Crystal, Space group, Case, Functional, Volume [Å³ per atom]
Sn2PtS3Se3, "P3m1, #156", under 4.5 GPa pressure, HSE06+D3, 21
GeSiC, "Ima2, #46", under 6 GPa pressure, PET-OMAD-S (machine-learned potential), 13
Sr2Cr3O5, "Cmmm, #65", -, r2SCAN meta-GGA, 14
Co2RhAl4, R-3m, -, r2SCAN meta-GGA, 13
Ti2Ag, I4/mmm, -0.75% uniaxial strain along [001], r²SCAN+D3(BJ), 17
wolframite-type NiMoO4, "P2/c, #13", (001) plane strained biaxially by -3%, GGA-PBEsol, 10
Mn3Ga, "Pmm2, #25", under 4 GPa pressure, PET-OMat-S (machine-learned potential), 12
CdZrF6, R-3, -, MS-B86bl, 20
CsClF, "I4/mmm, #139", -, SevenNet-0 (machine-learned potential), 30
ScTiHf2Pd12, "I4/mmm, #139", -, r2SCAN meta-GGA, 15
TaZr2Ru4Ge2Si2, "Immm, #71", -, PET-OMAD-S (machine-learned potential), 15
NiGaF6, "R-3, #148", "spin-polarized, FM", GGA-PBEsol, 11